Computed values

Q: What does r2SCAN give for MgNiSn$_{4}$ (I4/mcm)?
A: The average QTAIM atomic volume of Mg is 7.2 Å^3, the average QTAIM atomic volume of Ni is 15.7 Å^3 and the average QTAIM atomic volume of Sn is 27.9 Å^3.

Q: What does r2SCAN give for Co$_{4}$Ir$_{3}$Rh (C2/m)?
A: The average QTAIM atomic volume of Co is 10.4 Å^3, the average QTAIM atomic volume of Rh is 12.8 Å^3 and the average QTAIM atomic volume of Ir is 15.7 Å^3.

Q: What does r2SCAN give for Au$_{2}$Pd$_{4}$Sr (I4/mmm)?
A: The average QTAIM atomic volume of Sr is 16.8 Å^3, the average QTAIM atomic volume of Pd is 18.3 Å^3 and the average QTAIM atomic volume of Au is 19.1 Å^3.

Task: estimate the r2SCAN result for FeCo3Sb12 (R-3).
Answer: average QTAIM atomic volume of Fe 13.5 Å^3, average QTAIM atomic volume of Co 13.7 Å^3 and average QTAIM atomic volume of Sb 26.6 Å^3

Task: estimate the r2SCAN result for BaCuRh$_{2}$ (R$\bar{3}$m).
Answer: average QTAIM atomic volume of Ba 28.9 Å^3, average QTAIM atomic volume of Rh 22.2 Å^3 and average QTAIM atomic volume of Cu 17.6 Å^3

Task: estimate the r2SCAN result for BaInPt (C2/m).
Answer: average QTAIM atomic volume of Ba 28.5 Å^3, average QTAIM atomic volume of Pt 28.7 Å^3 and average QTAIM atomic volume of In 30.6 Å^3

Q: What does r²SCAN+U+rVV10 give for Br$_{5}$CuMnTl$_{2}$ (Cmc2$_{1}$)?
A: The average QTAIM atomic volume of Tl is 29.9 Å^3, the average QTAIM atomic volume of Cu is 15.5 Å^3, the average QTAIM atomic volume of Mn is 12.6 Å^3 and the average QTAIM atomic volume of Br is 33.5 Å^3.

Q: What does r2SCAN give for Ti (Ibam)?
A: The average QTAIM atomic volume of Ti is 17.3 Å^3.

Q: What does r2SCAN give for CaCe$_{2}$F$_{4}$Se$_{2}$ (I4/mmm)?
A: The average QTAIM atomic volume of Ca is 11.7 Å^3, the average QTAIM atomic volume of Ce is 18.6 Å^3, the average QTAIM atomic volume of Se is 28.6 Å^3 and the average QTAIM atomic volume of F is 13.8 Å^3.

Q: What does r2SCAN give for NiPd$_{8}$V$_{2}$ (C2/m)?
A: The average QTAIM atomic volume of V is 10.0 Å^3, the average QTAIM atomic volume of Ni is 11.6 Å^3 and the average QTAIM atomic volume of Pd is 15.8 Å^3.

Task: estimate the r2SCAN result for B$_{4}$Ni$_{5}$Y$_{2}$ (C2/m).
Answer: average QTAIM atomic volume of Y 14.4 Å^3, average QTAIM atomic volume of Ni 13.0 Å^3 and average QTAIM atomic volume of B 8.9 Å^3

Q: What does r²SCAN+rVV10 give for BiRbSSe (R3m)?
A: The average QTAIM atomic volume of Rb is 28.0 Å^3, the average QTAIM atomic volume of Bi is 23.2 Å^3, the average QTAIM atomic volume of Se is 36.2 Å^3 and the average QTAIM atomic volume of S is 32.4 Å^3.

Q: What does r²SCAN+rVV10 give for As$_{2}$BNaRb$_{2}$ (C2/m)?
A: The average QTAIM atomic volume of Rb is 30.8 Å^3, the average QTAIM atomic volume of Na is 11.0 Å^3, the average QTAIM atomic volume of B is 16.8 Å^3 and the average QTAIM atomic volume of As is 46.4 Å^3.

Q: What does r2SCAN give for AuNiSi$_{2}$ (P$\bar{3}$m1)?
A: The average QTAIM atomic volume of Ni is 12.1 Å^3, the average QTAIM atomic volume of Au is 21.2 Å^3 and the average QTAIM atomic volume of Si is 12.9 Å^3.

Q: What does r2SCAN give for BC$_{2}$La$_{2}$ (C2/m)?
A: The average QTAIM atomic volume of La is 21.4 Å^3, the average QTAIM atomic volume of B is 5.9 Å^3 and the average QTAIM atomic volume of C is 19.0 Å^3.

Task: estimate the r²SCAN+rVV10 result for Fr2AmBr4 (I4/mmm).
Answer: average QTAIM atomic volume of Fr 46.8 Å^3, average QTAIM atomic volume of Am 23.0 Å^3 and average QTAIM atomic volume of Br 43.7 Å^3

Task: estimate the r2SCAN result for Ag$_{2}$Y$_{3}$Zn$_{4}$ (C2/m).
Answer: average QTAIM atomic volume of Y 16.5 Å^3, average QTAIM atomic volume of Ag 26.0 Å^3 and average QTAIM atomic volume of Zn 21.2 Å^3

Q: What does r²SCAN+rVV10 give for C3H6O2 (Pnma)?
A: The average QTAIM atomic volume of C is 7.9 Å^3, the average QTAIM atomic volume of H is 5.6 Å^3 and the average QTAIM atomic volume of O is 16.0 Å^3.

Task: estimate the r²SCAN+U result for GaMoO$_{4}$ (I4$_{1}$md).
Answer: average QTAIM atomic volume of Ga 6.9 Å^3, average QTAIM atomic volume of Mo 9.6 Å^3 and average QTAIM atomic volume of O 11.8 Å^3

Q: What does r2SCAN give for FeNbNiRh (Pmmm)?
A: The average QTAIM atomic volume of Nb is 12.6 Å^3, the average QTAIM atomic volume of Fe is 11.6 Å^3, the average QTAIM atomic volume of Ni is 12.4 Å^3 and the average QTAIM atomic volume of Rh is 16.5 Å^3.

Q: What does r²SCAN+U give for CrF$_{6}$U (C2/m)?
A: The average QTAIM atomic volume of Cr is 10.0 Å^3, the average QTAIM atomic volume of U is 18.2 Å^3 and the average QTAIM atomic volume of F is 17.3 Å^3.

Q: What does r2SCAN give for Ba2LuRuO6 (Fm-3m)?
A: The average QTAIM atomic volume of Ba is 22.0 Å^3, the average QTAIM atomic volume of Lu is 11.2 Å^3, the average QTAIM atomic volume of Ru is 9.6 Å^3 and the average QTAIM atomic volume of O is 12.9 Å^3.

Task: estimate the r²SCAN+rVV10 result for Au$_{2}$Br$_{6}$Hf (C2/c).
Answer: average QTAIM atomic volume of Au 28.1 Å^3, average QTAIM atomic volume of Hf 12.7 Å^3 and average QTAIM atomic volume of Br 34.4 Å^3

Q: What does r2SCAN give for Na4Zn2SnGe (Amm2)?
A: The average QTAIM atomic volume of Na is 11.2 Å^3, the average QTAIM atomic volume of Zn is 27.9 Å^3, the average QTAIM atomic volume of Sn is 52.5 Å^3 and the average QTAIM atomic volume of Ge is 44.7 Å^3.

Q: What does r2SCAN give for Mg$_{2}$Pd$_{2}$Sc$_{3}$ (C2/m)?
A: The average QTAIM atomic volume of Sc is 15.3 Å^3, the average QTAIM atomic volume of Mg is 12.5 Å^3 and the average QTAIM atomic volume of Pd is 37.1 Å^3.

Q: What does r²SCAN+rVV10 give for K3TlPa2Se6 (C2/m)?
A: The average QTAIM atomic volume of K is 22.0 Å^3, the average QTAIM atomic volume of Tl is 31.4 Å^3, the average QTAIM atomic volume of Pa is 22.1 Å^3 and the average QTAIM atomic volume of Se is 38.7 Å^3.

Q: What does r2SCAN give for AuPdZn (I4mm)?
A: The average QTAIM atomic volume of Pd is 16.2 Å^3, the average QTAIM atomic volume of Au is 18.6 Å^3 and the average QTAIM atomic volume of Zn is 10.8 Å^3.

Q: What does r²SCAN+rVV10 give for Br$_{2}$Ce$_{2}$Si (R$\bar{3}$m)?
A: The average QTAIM atomic volume of Ce is 22.8 Å^3, the average QTAIM atomic volume of Si is 35.2 Å^3 and the average QTAIM atomic volume of Br is 39.6 Å^3.

Task: estimate the r2SCAN result for NiPSe (P21/c).
Answer: average QTAIM atomic volume of Ni 10.9 Å^3, average QTAIM atomic volume of P 16.6 Å^3 and average QTAIM atomic volume of Se 20.4 Å^3

Q: What does r²SCAN+U give for monoclinic lithium manganese sulfate?
A: The average QTAIM atomic volume of Li is 3.1 Å^3, the average QTAIM atomic volume of Mn is 10.2 Å^3, the average QTAIM atomic volume of S is 3.4 Å^3 and the average QTAIM atomic volume of O is 16.2 Å^3.

Q: What does r2SCAN give for CaMg$_{7}$ (Fm$\bar{3}$m)?
A: The average QTAIM atomic volume of Ca is 16.2 Å^3 and the average QTAIM atomic volume of Mg is 26.4 Å^3.

Q: What does r2SCAN give for Y2ZrGaN (P4/mmm)?
A: The average QTAIM atomic volume of Y is 16.3 Å^3, the average QTAIM atomic volume of Zr is 19.6 Å^3, the average QTAIM atomic volume of Ga is 33.7 Å^3 and the average QTAIM atomic volume of N is 14.0 Å^3.